According to DFT (r2SCAN), a neutral vacancy on the ruthenium sublattice in LaRu2Si2 (I4/mmm, No. 139) (25-atom cell, from the pure elements) (remark: doubtful: it includes the strain energy of another functional's geometry) has a formation energy of 2.67 eV.

At the DFT (r2SCAN) level, a (100) slab of ordered Sn0.5Ge0.5 (about 11 Å thick, with Pb for the outermost Sn) shows an E_vac − EF of 3.96 eV.

At the PBE+D3(BJ) level, a sheet of AsSbSTe2 (R3m) (1 layer) shows an ionization potential of 4.83 eV.

At the DFT (PBE) level, C49 hafnium digermanide(0 1 0) (22.1 Å film) shows an E_vac − EF of 4.17 eV.

According to DFT (PBEsol), the (10-10) surface of hcp Al (P63/mmc) (9.8 Å film) has an E_vac − EF of 4.17 eV. Experiment gives Al (fcc, Fm-3m) a work function of 4.19 eV.

According to DFT (PBEsol), CaC2-type lanthanum dicarbide(1 1 0) (11.0 Å film) has an electronic density of states near the Fermi level (within about 0.2 eV) of 0.351 states/eV per atom.

At the DFT (PBE) level, neutral copper in an interstitial position in hexagonal lanthanum oxide (P-3m1, No. 164) (30-atom cell) (remark: doubtful) shows a net spin magnetisation per cell of 0.110 Bohr magnetons and a maximum local spin moment of 0.034 Bohr magnetons.

At the DFT (r2SCAN) level, NaS2Yb (R-3m, No. 166) shows a cell parameter a of 3.894 Å and a length of lattice vector c of 19.77 Å. In the lab, it shows a = 3.902, c = 19.91 Å (α-NaFeO2 type, X-ray diffraction).

According to r2SCAN+rVV10, CoFe3NiPd(0 1 0) (Amm2, No. 38) (5.6 Å film) has a magnetization M of 2.03 Bohr magnetons per atom.

At the DFT (PBEsol) level, Cu2Sb-type manganese aluminum germanide(0 0 1) (P4/nmm, No. 129) (11.7 Å film) shows an electronic density of states near the Fermi level (within about 0.2 eV) of 0.517 states/eV per atom, a spin polarization around the Fermi energy of -8.16 % and a maximum local spin moment of 1.969 Bohr magnetons.

At the MACE-MPA-0 (machine-learned potential) level, dihafnium sulfide (Hf2S) (P6_3/mmc, No. 194) shows an atomic volume of 19.6 Å³ per atom.

According to PET-OMat-S (machine-learned potential), IKMgNiO6(11-20) (P312, No. 149) (5.2 Å film) has a surface energy of 0.98 J/m2.